We ran r²SCAN on r²SCAN+rVV10 geometries on the reaction Si-C + H2O → Si-OH + H-C of one molecule with one Si-C bond in a-SiOC (9 at.% C, H-free, Si42C10O64 supercell) (at a 1.87 Å scissile bond chosen as representative, where the attacked silicon has 2 O and 2 C ligands and the leaving carbon binds 4 Si, its other bonds at 101°, 105° and 127° to this one) (remark: barely checked against measurements; the glass is a bond-switching model; probably about 0.2 eV too low, to judge by coupled cluster on molecules) and found that its energy of the activated complex relative to the free gas and the bare glass is 2.50 eV and its ΔE‡ relative to the molecule's lowest minimum beside the bond is 2.27 eV. When the reaction Ti(NMe2)4 → C8H23N4Ti* + H* (by C-H scission; Ti(NMe2)4 = tetrakis(dimethylamido)titanium) at a full inhibitor layer of (dimethylamino)trimethylsilane (bound by SiMe3(NMe2) → SiC5H14N* + ½ H2; 1.9 per nm²), less one molecule per cell, on pristine Ru(0001) (1.57 nm² supercell) is calculated with rev-vdW-DF2//r²SCAN+rVV10 (remark: not checked against measurements; an unconfirmed saddle; the inhibitors move aside, over an unknown barrier), the saddle-point energy relative to the isolated reactants is -1.75 eV and the increase in TS energy caused by the inhibitor, relative to the uninhibited surface, each at its best site is 0.90 eV. We ran optB88-vdW//r²SCAN+rVV10 on the reaction O-H* + Hf(NMe2)4 → O-Hf(NMe2)3* + HNMe2 (Hf(NMe2)4 = tetrakis(dimethylamido)hafnium) at a full inhibitor layer of 2,2,6,6-tetramethyl-3,5-heptanedione (enol) (bound by Hthd + OH* → C11H19O2* + H2O; 1.4 per nm²), less one molecule per cell, on amorphous SiO2 with 4.1 OH per nm² (1.45 nm² cell) (remark: not checked against measurements; from a constrained structure, not a true saddle; one patch of a glass that a learned potential made; the slab has a lower form) and found that its saddle-point energy relative to the isolated reactants is -1.32 eV and its barrier height measured from the adsorbed state is 0.11 eV. We ran r²SCAN+rVV10 on the reaction Si-N + NH3 → Si-NH2 + H-N of one molecule with one Si-N bond in Si2N2O (amorphous) (at a typical 1.75 Å bond making Si–N–Si angles of 90° and 151°, target Si bonded to 4 N, leaving N to 3 Si) (remark: barely checked against measurements; a learned potential made the glass; other bonds change too; probably about 0.2 eV too low, to judge by coupled cluster on molecules; the highest of 2 saddles; leaves out any barrier to the bond's final parting) and found that its energy of the activated complex relative to the free gas and the bare glass is 2.97 eV. When the reaction Ga-O + H2 → Ga-H + H-O of one molecule with one Ga-O bond in InGaZnO4 (amorphous) (averaged over 3 representative bonds) is calculated with PBE0-D3(BJ) on r²SCAN+rVV10 geometries (remark: barely checked against measurements; a learned potential made the glass; probably about 0.2 eV too low, to judge by coupled cluster on molecules; the search is unsure in glasses with a metal; reducing the cations instead may be far more favourable; at some sites the attacked bond doesn't fully break), the energy of the activated complex relative to the free gas and the bare glass is 2.12 eV. When the reaction Mo(NtBu)2(NMe2)2 → Mo(NtBu)2(NMe2)* + NMe2* (Mo(NtBu)2(NMe2)2 = bis(tert-butylimido)bis(dimethylamido)molybdenum) at a full inhibitor layer of aniline (bound by aniline → C6H6N* + ½ H2; 2.6 per nm²), less one molecule per cell, on bare Mo(110) (1.54 nm² cell) is calculated with optB88-vdW//r²SCAN+rVV10 (remark: not checked against measurements; an unconfirmed saddle), the saddle-point energy relative to the isolated reactants is -0.65 eV, the barrier height measured from the adsorbed state is 0.57 eV and the increase in TS energy caused by the inhibitor, relative to the uninhibited surface, each at its best site is 3.38 eV. We ran rev-vdW-DF2//r²SCAN+rVV10 on the reaction [C2H5S]* + HfCp(NMe2)3 → NMe2* + [C2H5S]Hf(C5H5)(NMe2)2 (HfCp(NMe2)3 = (cyclopentadienyl)tris(dimethylamido)hafnium) at a full inhibitor layer of ethanethiol (bound by EtSH → C2H5S* + ½ H2; 6.1 per nm²), less one molecule per cell, on pristine Cu(111) (1.48 nm² supercell) (remark: not checked against measurements; from a constrained structure, not a true saddle) and found that its saddle-point energy relative to the isolated reactants is 2.22 eV and its barrier height measured from the adsorbed state is 2.80 eV. We ran optB88-vdW//r²SCAN+rVV10 on the reaction [C3H7O]* + Mo(CO)6 → [C3H7O]Mo(CO)5* + CO at a full inhibitor layer of isopropanol (bound by iPrOH → C3H7O* + ½ H2; 4.0 per nm²) on bare W(110) (1.48 nm² cell) (remark: not checked against measurements; from a constrained structure, not a true saddle; the top may be a constrained point on the way into the layer) and found that its saddle-point energy relative to the isolated reactants is 1.56 eV. We ran rev-vdW-DF2//r²SCAN+rVV10 on the reaction O-H* + Hf(NMe2)4 → O-Hf(NMe2)3* + HNMe2 (Hf(NMe2)4 = tetrakis(dimethylamido)hafnium) at a full inhibitor layer of acetic acid (bound by AcOH + OH* → C2H3O2* + H2O; 5.7 per nm²), less one molecule per cell, on w-CoO(0001) with a bridging OH density of 5.7 × 10¹⁴ cm⁻² (Co native oxide model) (1.40 nm² supercell) (remark: not checked against measurements; this method nearly closes the oxide's gap) and found that its saddle-point energy relative to the isolated reactants is 0.75 eV, its barrier height measured from the adsorbed state is 1.45 eV, its E(adsorbed products) − E(separated reactants) is -0.09 eV and its reaction energy between isolated reactants and isolated products is -0.38 eV. We ran PBE0-D3(BJ) on r²SCAN+rVV10 geometries on the reaction Si-F + NH3 → Si-NH2 + HF of one molecule with one Si-F bond in FSG (SiOF) with 7 at.% F (modeled as Si36F8O68) (one typical 1.58 Å bond, first coordination shell of the target Si: 1 × F at 1.58 Å and 3 × O at 1.61, 1.61, 1.61 Å, leaving F 1-fold coordinated by Si) (remark: barely checked against measurements; the glass is a bond-switching model; probably about 0.2 eV too low, to judge by coupled cluster on molecules) and found that its energy of the activated complex relative to the free gas and the bare glass is 0.84 eV and its ΔE‡ relative to the molecule's lowest minimum beside the bond is 1.35 eV. When the reaction O-[C4H12NSi]* + HfCl4 → O-HfCl3* + [C4H12NSi]Cl at a full inhibitor layer of bis(dimethylamino)dimethylsilane (bound by SiMe2(NMe2)2 + H* → SiC4H12N* + C2H7N; 1.8 per nm²), less one molecule per cell, on OH-terminated amorphous Al2O3 (7.2 OH nm⁻²) (1.11 nm² supercell) is calculated with rev-vdW-DF2//r²SCAN+rVV10 (remark: not checked against measurements; an unconfirmed saddle; one patch of a glass that a learned potential made; the slab has a lower form), the saddle-point energy relative to the isolated reactants is 0.16 eV and the barrier height measured from the adsorbed state is 2.41 eV. We ran rev-vdW-DF2//r²SCAN+rVV10 on the etch step (*Si)SiCl3 + Cl(g) → *Si• + SiCl4(g) (Cl• breaking the last Si-Si back bond; once the site has reacted with 2 Cl2) on Si0.5Ge0.5(100) 2×1 with a single Cl bonded to each dimer atom (1.22 nm² surface cell) (remark: r2SCAN+rVV10 missed its lab check on barriers; includes the strain of a crowded layer; one random arrangement of the alloy; semilocal DFT tends to lower or remove radicals' barriers; without the halogen atom's spin-orbit coupling) and found that its ΔETS (relative to the separated reactants) is -0.12 eV. When the reaction [C4H9S]* + MoO2Cl2 → Cl* + [C4H9S]MoO2Cl at a full inhibitor layer of butanethiol (bound by BuSH → C4H9S* + H*; 5.1 per nm²) on clean C54-TiSi2(001) (1.57 nm² supercell) is calculated with rev-vdW-DF2//r²SCAN+rVV10 (remark: not checked against measurements; from a constrained structure, not a true saddle; the slab has a lower form; the true top may be higher), the saddle-point energy relative to the isolated reactants is 0.50 eV and the barrier height measured from the adsorbed state is 1.08 eV. We ran rev-vdW-DF2 on r²SCAN+rVV10 geometries on the reaction Si-O + HF → Si-F + H-O of one molecule with one Si-O bond in amorphous SiOCN with 11% H (modelled as Si40O40N18C10H14) (at one 1.62 Å bond picked as typical, with the attacked Si bonded to 3 O and 1 N, and the leaving O to 2 Si at an angle of 120° to the bond) (remark: barely checked against measurements; the glass is a bond-switching model; probably about 0.2 eV too low, to judge by coupled cluster on molecules; the attacked bond doesn't fully break; a higher saddle may lie on the way) and found that its energy of the activated complex relative to the free gas and the bare glass is 1.10 eV and its ΔE‡ relative to the molecule's lowest minimum beside the bond is 1.54 eV. We ran optB88-vdW//r²SCAN+rVV10 on the reaction [C2H6N]* + Ru(C6H6)(chd) → [C2H6N]Ru(C6H6)* + chd (Ru(C6H6)(chd) = (benzene)(1,3-cyclohexadiene)ruthenium) at a full inhibitor layer of bis(dimethylamino)dimethylsilane (bound by SiMe2(NMe2)2 → SiC4H12N* + C2H6N*; 1.1 per nm²) on TiN(100) (clean surface) (1.78 nm² supercell) (remark: not checked against measurements; from a constrained structure, not a true saddle; the true top may be higher) and found that its saddle-point energy relative to the isolated reactants is 1.71 eV. When the reaction Si-O + HF → Si-F + H-O of one molecule with one Si-O bond in organosilicate glass (SiCOH) with one methyl group to three Si (modelled as Si30C10O55H30) (at one 1.62 Å bond picked as typical, with the attacked Si bonded to 4 O, and the leaving O to 2 Si at an angle of 132° to the bond) is calculated with r²SCAN+rVV10 (remark: barely checked against measurements; the glass is a bond-switching model; probably about 0.2 eV too low, to judge by coupled cluster on molecules; the highest of 2 saddles), the energy of the activated complex relative to the free gas and the bare glass is 0.99 eV and the ΔE‡ relative to the molecule's lowest minimum beside the bond is 1.46 eV. When the reaction [CHO2]* + Hf(NMe2)4 → NMe2* + [CHO2]Hf(NMe2)3 (Hf(NMe2)4 = tetrakis(dimethylamido)hafnium) at a full inhibitor layer of HCOOH (bound by HCOOH + NH2* → CHO2* + NH3; 4.3 per nm²), less one molecule per cell, on amorphous Si3N4 with 4.3 NH2 and 4.3 NH per nm² (1.16 nm² cell) is calculated with rev-vdW-DF2//r²SCAN+rVV10 (remark: not checked against measurements; an unconfirmed saddle; its edge-sharing tetrahedra may be unusually reactive; one patch of a glass that a learned potential made; the slab has a lower form), the saddle-point energy relative to the isolated reactants is 0.12 eV and the barrier height measured from the adsorbed state is 1.06 eV. When the reaction O-[C5H13O2Si]* + HfCl4 → O-HfCl3* + [C5H13O2Si]Cl* at a full inhibitor layer of trimethoxy(propyl)silane (bound by Si(nPr)(OMe)3 + H* → SiC5H13O2* + CH4O; 2.0 per nm²), less one molecule per cell, on OH-terminated amorphous TiO2 (4.1 OH nm⁻²) (1.46 nm² supercell) is calculated with HSE06-D3(BJ)//r²SCAN+rVV10 (remark: not checked against measurements; one patch of a glass that a learned potential made), the saddle-point energy relative to the isolated reactants is -0.61 eV and the barrier height measured from the adsorbed state is 1.47 eV. We ran rev-vdW-DF2//r²SCAN+rVV10 on the reaction N-H* + MoO2Br2 → N-MoOBr2(OH)* on AlN(0001), with NH2 on three in four of the top Al atoms and NH3 on the rest (1.00 nm² cell) (remark: r2SCAN+rVV10 missed its lab check on barriers; a lower path may exist; a proton moves first, over the path's highest saddle; other bonds change too; the polar slab has an unscreened field) and found that its transition-state energy (relative to the separated reactants, after a proton's move) is -0.42 eV. We ran RPBE//r²SCAN+rVV10 on the ligand transfer F* + Al(C2H5)3 → C2H5* + AlF(C2H5)2, which hands C2H5 to a top Zn atom (originally bonded to 4 F and 1 O) on fluorine-passivated wurtzite ZnO(10-10) with 11.9 fluorine atoms per nm² (1.34 nm² surface cell) (remark: r2SCAN+rVV10 missed its lab check on barriers; a higher saddle may lie on the way; a lower path may exist; the surface is metastable, as it has a lower form) and found that its ΔETS (relative to the separated reactants) is 0.17 eV. We ran r²SCAN on r²SCAN+rVV10 geometries on the reaction Si-Si + H2O → Si-OH + H-Si of one molecule with one Si-Si bond in Si-rich a-SiN:H with 13 at.% H (Si52N56H16 model) (at one 2.37 Å bond picked for a low product, with the attacked Si bonded to 3 N and 1 Si, and the leaving Si to 3 N and 1 Si at angles of 98°, 98° and 117° to the bond) (remark: barely checked against measurements; the glass is a bond-switching model; probably about 0.2 eV too low, to judge by coupled cluster on molecules) and found that its energy of the activated complex relative to the free gas and the bare glass is 2.52 eV and its ΔE‡ relative to the molecule's lowest minimum beside the bond is 1.85 eV. When the reaction O-H* + MoO2Cl2 → O-MoO2Cl* + HCl at a full inhibitor layer of (dimethylamino)trimethylsilane (bound by SiMe3(NMe2) + H* → SiC3H9* + C2H7N; 2.7 per nm²), less one molecule per cell, on OH-terminated a-WO3 (4.1 OH/nm²) as a model for tungsten native oxide (1.46 nm² supercell) is calculated with r²SCAN+rVV10 (remark: not checked against measurements; one patch of a glass that a learned potential made), the saddle-point energy relative to the isolated reactants is 0.58 eV, the barrier height measured from the adsorbed state is 1.33 eV, the increase in TS energy caused by the inhibitor, relative to the uninhibited surface, each at its best site is 0.87 eV, the E(adsorbed products) − E(separated reactants) is 0.30 eV and the reaction energy between isolated reactants and isolated products is 0.64 eV. We ran optB88-vdW//r²SCAN+rVV10 on the reaction [C4H9O3P]H* + HfCl4 → [C4H9O3P]HfCl3* + HCl at a full inhibitor layer of butylphosphonic acid (bound by BuPO3H2 + OH* → PC4H10O3* + H2O; 5.6 per nm²) on Cu2O(100) with 5.6 bridging OH/nm² (model of native copper oxide) (1.43 nm² supercell) (remark: not checked against measurements; from a constrained structure, not a true saddle) and found that its saddle-point energy relative to the isolated reactants is 4.07 eV and its barrier height measured from the adsorbed state is 4.49 eV. When the reaction B-N + HF → B-F + H-N of one molecule with one B-N bond in SiBCN glass (H atomic fraction 8%, model stoichiometry Si28B24N54C8H10) (at one 1.45 Å bond picked for a low transition state and for a low product, with the attacked B bonded to 3 N, and the leaving N to 1 H and 2 B at angles of 104° and 118° to the bond) is calculated with rev-vdW-DF2 on r²SCAN+rVV10 geometries (remark: barely checked against measurements; the glass is a bond-switching model; this glass's gap and easiest reactions may be those of defects; probably about 0.2 eV too low, to judge by coupled cluster on molecules; the highest of 2 saddles; the attacked bond doesn't fully break), the energy of the activated complex relative to the free gas and the bare glass is -0.49 eV and the ΔE‡ relative to the molecule's lowest minimum beside the bond is 0.18 eV. We ran rev-vdW-DF2 on r²SCAN+rVV10 geometries on the reaction Si-O + H2O → Si-OH + H-O of one molecule with one Si-O bond in amorphous SiO2 with one OH group per six Si atoms (Si36O75H6 model) (averaged over 3 representative bonds) (remark: barely checked against measurements; the glass is a bond-switching model; probably about 0.2 eV too low, to judge by coupled cluster on molecules) and found that its energy of the activated complex relative to the free gas and the bare glass is 1.13 eV and its ΔE‡ relative to the molecule's lowest minimum beside the bond is 1.55 eV. We ran optB88-vdW//r²SCAN+rVV10 on the reaction O-H* + HfCl4 → O-HfCl3* + HCl at a full inhibitor layer of trimethoxy(phenyl)silane (bound by SiPh(OMe)3 + H* → SiC8H11O2* + CH4O; 2.5 per nm²), less one molecule per cell, on OH-terminated amorphous HfO2 (6.7 OH nm⁻²) (1.19 nm² supercell) (remark: not checked against measurements; one patch of a glass that a learned potential made; the reference layer relaxed to a lower form) and found that its saddle-point energy relative to the isolated reactants is -0.73 eV, its barrier height measured from the adsorbed state is 1.74 eV, its increase in TS energy caused by the inhibitor, relative to the uninhibited surface, each at its best site is 0.76 eV, its E(adsorbed products) − E(separated reactants) is -1.74 eV and its reaction energy between isolated reactants and isolated products is -1.26 eV. We ran rev-vdW-DF2 on r²SCAN+rVV10 geometries on the reaction P-O + NH3 → P-NH2 + H-O of one molecule with one P-O bond in phosphosilicate glass with one P to eight Si (modelled as Si32P4O74) (at one 1.57 Å bond picked as typical, with the attacked P bonded to 4 O, and the leaving O to 1 P and 1 Si at an angle of 134° to the bond) (remark: barely checked against measurements; the glass is a bond-switching model; probably about 0.2 eV too low, to judge by coupled cluster on molecules; the highest of 2 saddles; the H passes by way of another atom; a higher saddle may lie on the way) and found that its energy of the activated complex relative to the free gas and the bare glass is 1.33 eV and its ΔE‡ relative to the molecule's lowest minimum beside the bond is 1.71 eV. When the reaction Si-Si + H2 → Si-H + H-Si of one molecule with one Si-Si bond in hydrogenated amorphous silicon, with 10% H (modelled as H12Si108) (at one 2.36 Å bond picked as typical, with the attacked Si bonded to 4 Si, and the leaving Si to 4 Si at angles of 88°, 102° and 111° to the bond) is calculated with r²SCAN on r²SCAN+rVV10 geometries (remark: barely checked against measurements; a learned potential made the glass; other bonds change too; some cells of the glass have a lower form; probably about 0.2 eV too low, to judge by coupled cluster on molecules), the energy of the activated complex relative to the free gas and the bare glass is 2.10 eV. When the reaction Si-O + HBr → Si-Br + H-O of one molecule with one Si-O bond in methyl-terminated OSG (SiCOH) with Me/Si ≈ 0.67 (Si27C18O45H54 cell) (minimum over the sampled bonds of this type) is calculated with r²SCAN on r²SCAN+rVV10 geometries (remark: barely checked against measurements; the glass is a bond-switching model; probably about 0.2 eV too low, to judge by coupled cluster on molecules), the energy of the activated complex relative to the free gas and the bare glass is 1.01 eV. When the reaction Si-Si + H2O → Si-OH + H-Si of one molecule with one Si-Si bond in amorphous SiOₓ with x = 1.5 (modelled as Si44O66) (at one 2.41 Å bond picked for a low transition state, with the attacked Si bonded to 2 O and 2 Si, and the leaving Si to 4 Si at angles of 97°, 118° and 121° to the bond) is calculated with r²SCAN+rVV10 (remark: barely checked against measurements; the glass is a bond-switching model; probably about 0.2 eV too low, to judge by coupled cluster on molecules), the energy of the activated complex relative to the free gas and the bare glass is 1.12 eV and the ΔE‡ relative to the molecule's lowest minimum beside the bond is 1.22 eV. We ran PBE0-D3(BJ) on r²SCAN+rVV10 geometries on the reaction Si-C + HF → Si-F + H-C of one molecule with one Si-C bond in organosilicate glass (SiCOH) with CH2 as a quarter of its bridges (modelled as Si32C16O48H32) (at one 1.85 Å bond picked as typical, with the attacked Si bonded to 2 O and 2 C, and the leaving C to 2 H and 2 Si at angles of 105°, 109° and 118° to the bond) (remark: barely checked against measurements; the glass is a bond-switching model; probably about 0.2 eV too low, to judge by coupled cluster on molecules) and found that its energy of the activated complex relative to the free gas and the bare glass is 1.68 eV and its ΔE‡ relative to the molecule's lowest minimum beside the bond is 2.13 eV. We ran r²SCAN on r²SCAN+rVV10 geometries on the reaction Si-CH3 + HBr → Si-Br + CH4 of one molecule with one Si-CH3 bond in hydrogenated amorphous silicon carbonitride (SiCN:H) with 39% H (modelled as Si36N22C28H54) (lowest found in a search over such bonds) (remark: barely checked against measurements; the glass is a bond-switching model; probably about 0.2 eV too low, to judge by coupled cluster on molecules; a higher saddle may lie on the way) and found that its energy of the activated complex relative to the free gas and the bare glass is 0.74 eV.